Crystal & Space group & System & Theory & Remark & Defect formation energy [eV] \\
\hline
ordered W$_{0.5}$Mo$_{0.5}$Se$_2$ & P$\bar{6}$m2, hexagonal & neutral selenium vacancy (next to 3 W), 24-atom supercell at +0.75% equibiaxial strain parallel to (0001), pure elements as reservoirs & optB88-vdW & doubtful: it includes the strain energy of another functional's geometry & 2.8 \\
2H-GaP & - & neutral antisite phosphorus on the gallium sublattice, Ga-rich limit, 36-atom supercell & WC & doubtful: it includes the strain energy of another functional's geometry & 3.3 \\
MgZnO2 & P3m1 & neutral O vacancy (site 1 of 6), 48-atom cell, from the pure elements & PBEsol & - & 6.7 \\
ordered W$_{0.5}$Mo$_{0.5}$S$_{1.5}$Se$_{0.5}$ & P3m1, trigonal & neutral molybdenum vacancy, vs. pure elements, 24 atoms/cell & PBE & doubtful: it includes the strain energy of another functional's geometry & 5.5 \\
ordered Ge$_{0.8}$Si$_{0.2}$ & C2/m, monoclinic & neutral antisite silicon on the germanium sublattice (site 4 of 4), Si-rich limit, 30-atom supercell & PBE & - & 0.0 \\
wurtzite GaN & P63mc & neutral N vacancy, 36-atom cell, N-rich & PBE & - & 3.6 \\
YSc$_3$B$_8$ & P6/mmm, hexagonal & neutral boron vacancy (site 2 of 2), vs. pure elements, 24 atoms/cell & rev-vdW-DF2 & doubtful: it includes the strain energy of another functional's geometry & 2.8 \\
Co$_3$S$_4$ & I4$_1$/amd, tetragonal & neutral cobalt vacancy (4-fold site), Co-rich limit, 28-atom supercell & PBEsol & - & 1.6 \\
GeBi$_3$SbTe$_7$ & P3m1, trigonal & neutral oxygen in an interstitial position, vs. pure elements, 36 atoms/cell & SevenNet-0 (machine-learned potential) & doubtful: it includes the strain energy of another functional's geometry & -0.3 \\
HfTaNb$_2$N$_4$ & Pmm2, orthorhombic & neutral antisite niobium on the hafnium sublattice, vs. pure elements, 32 atoms/cell & LDA & doubtful & 1.2 \\
Pd$_5$CdAs & P4/mmm, tetragonal & neutral palladium vacancy (12-fold site), vs. pure elements, 28 atoms/cell & PET-MAD-S 1.6 (machine-learned potential) & - & 1.2 \\
Sn3Ge3Si4 & Cm & neutral Si vacancy (next to 3 Ge and 1 Sn), 30-atom cell, from the pure elements & r2SCAN & doubtful: it includes the strain energy of another functional's geometry & 2.5 \\
NbWS$_2$Te$_2$ & P$\bar{6}$m2, hexagonal & neutral sulfur vacancy, vs. pure elements, 24 atoms/cell & rev-vdW-DF2 & doubtful: it includes the strain energy of another functional's geometry & 3.2 \\
HfC & I4/mmm, tetragonal & neutral carbon vacancy, (001) biaxial strain ε = -0.8%, 32-atom cell, C-rich limit & PBE & - & 1.3 \\
ordered Sb$_2$S$_{0.5}$SeTe$_{1.5}$ & - & neutral selenium vacancy (3-fold site) in a sheet, vs. pure elements, 20 atoms/cell & SCAN & doubtful: it includes the strain energy of another functional's geometry & 1.5 \\
MgMnTi$_2$O$_6$ & R3, rhombohedral & neutral antisite titanium on the manganese sublattice, vs. pure elements, 40 atoms/cell & PBE & - & -1.9 \\